## interstitial hydrogen in low-density amorphous InGaZnO4 (5.53 g/cm³), number of atoms: 168, sample index: 1
HISS + transition-state theory with r²SCAN prefactors results
remark: a learned potential made the glass; the activation energy is too high, to judge by measurements; the highest saddle's energy is only estimated
activation energy for defect diffusion (charge +1, 100–400 °C): 1.17 eV
log10 of the diffusion prefactor in cm²/s (charge +1, 100 to 400 °C): -1.0